{"formula": "GaN", "case": "As–Cd complex (As(N)–Cd(Ga)), charge 0, spin 1/2, about Cs symmetry, nucleus: Ga with 4 N at 1.93 to 1.95 Å, 4.93 Å from the atom with the most spin, mean of 2 alike", "xc": "DD-PBE0 on HSE06 geometries", "e²qQ/h for ⁶⁹Ga [MHz]": -5.76, "local spin population from Voronoi analysis [electrons]": 0.004}
{"formula": "beta-Ga2O3", "sg": "C2/m", "case": "Hf–Zn complex (Hf(Ga)–Zn(Ga)), charge +1, spin 1/2, on the Ga site with 4 O at a mean 1.84 Å and the Ga site with 6 O at a mean 2.00 Å, about C1 symmetry, nucleus: Ga with 4 O at 1.82 to 1.87 Å, 3.19 Å from the atom with the most spin", "xc": "DD-PBE0 on HSE06 geometries", "remark": "the sign means little, as η is near 1", "e²qQ/h for ⁶⁹Ga [MHz]": 19.4}